Zr4WN5 (space group R-3m); SOGGA (remark: doubtful: it includes the strain energy of another functional's geometry); formation energy from the elements: -1.6 eV atom⁻¹
diplatinum silicide (Pt2Si) (space group Fm-3m); LDA; formation energy from the elements: -0.7 eV atom⁻¹; vs observed: Pt2Si (I4/mmm): formation enthalpy = -213.4 kJ/mol
ordered AlSb0.5As0.5 (space group P-6m2); AM05 (remark: doubtful: it includes the strain energy of another functional's geometry); formation energy from the elements: -0.1 eV atom⁻¹
Ta6C3N (space group R3); GGA-PBEsol; formation energy from the elements: -0.8 eV atom⁻¹
Ba2BiPO6 (space group Fm-3m); GGA-PBEsol; formation energy from the elements: -2.3 eV atom⁻¹
Cs2InI5 (space group P4/mmm); HSE; formation energy from the elements: -1.2 eV atom⁻¹
CeIrAl4Si2 (space group P4/mmm); GGA-PBEsol; formation energy from the elements: -0.6 eV atom⁻¹
LaRu2In2B (space group P4/mmm); r²SCAN; formation energy from the elements: -0.5 eV atom⁻¹
ordered TiRu2Sn0.25Ge0.75 (space group Pm-3m); r²SCAN; formation energy from the elements: -0.7 eV atom⁻¹
MgAl2SnO6 (space group P-3m1); rev-vdW-DF2; formation energy from the elements: -2.6 eV atom⁻¹
TiPtS2Se2 (space group P-3m1); rev-vdW-DF2; formation energy from the elements: -0.9 eV atom⁻¹
Hf3FeRh2 (space group P4/mmm); GGA-PBEsol; formation energy from the elements: -0.7 eV atom⁻¹
TiPdNiGa (space group F-43m); HSE (remark: doubtful: it includes the strain energy of another functional's geometry); formation energy from the elements: -0.6 eV atom⁻¹
Sr2Mg2ZnCu3Si4 (space group Cm); PBEsol+D3 (remark: doubtful: it includes the strain energy of another functional's geometry); formation energy from the elements: -0.3 eV atom⁻¹
K2AlF6 (space group P-3m1); r²SCAN; formation energy from the elements: -3.1 eV atom⁻¹
Pd2AgCu3 (space group I4/mmm), I4/mmm order with 56% unlike pairs; HSE (remark: doubtful: it includes the strain energy of another functional's geometry); formation energy from the elements: -0.2 eV atom⁻¹
MgBH5 (space group C2/c); SevenNet-l3i5 (machine-learned potential); formation energy from the elements: -0.1 eV atom⁻¹
IrNi3Cu6Al2 (space group P3m1); AM05 (remark: doubtful: it includes the strain energy of another functional's geometry); formation energy from the elements: -0.1 eV atom⁻¹
IrAgCoCu (space group P3m1); revTPSS (remark: doubtful: it includes the strain energy of another functional's geometry); formation energy from the elements: 0.2 eV atom⁻¹
Rh4Fe (space group R-3m); HSE (remark: doubtful); formation energy from the elements: -0.1 eV atom⁻¹
ordered CsAuSe0.5S2.5 (space group C2); TPSS (remark: doubtful: it includes the strain energy of another functional's geometry); formation energy from the elements: -0.4 eV atom⁻¹
La2YIn3Se6 (space group C2/m); SCAN (remark: doubtful: it includes the strain energy of another functional's geometry); formation energy from the elements: -1.5 eV atom⁻¹
MnCoPdAu6 (space group Cm); LDA (remark: doubtful: it includes the strain energy of another functional's geometry); formation energy from the elements: 0.1 eV atom⁻¹
Ir3Rh3Pt2Al8 (space group Fmm2), ordered Fmm2 structure with 57% unlike-atom pairs; HSE (remark: doubtful: it includes the strain energy of another functional's geometry); formation energy from the elements: -1.2 eV atom⁻¹
K2NbVS4 (space group P-6m2); GGA-PBEsol; formation energy from the elements: -1.2 eV atom⁻¹
GaBNP (space group Cmm2); RPA@r²SCAN (remark: doubtful: it includes the strain energy of another functional's geometry); formation energy from the elements: -0.2 eV atom⁻¹
Nb3Ru4Sn (space group R-3m); r²SCAN; formation energy from the elements: -0.3 eV atom⁻¹
Sc3Ti5N8 (space group R-3m); N12 (remark: doubtful: it includes the strain energy of another functional's geometry); formation energy from the elements: -1.7 eV atom⁻¹
NiGaSe2 (space group Amm2); GGA-PBEsol; formation energy from the elements: -0.4 eV atom⁻¹
CdAu2Ga (space group P63/mmc); r²SCAN; formation energy from the elements: -0.2 eV atom⁻¹
Sc2InTe (space group R3m); RPA@r²SCAN; formation energy from the elements: -0.7 eV atom⁻¹
CaS2 (space group C2/c); GGA-PBEsol; formation energy from the elements: -1.4 eV atom⁻¹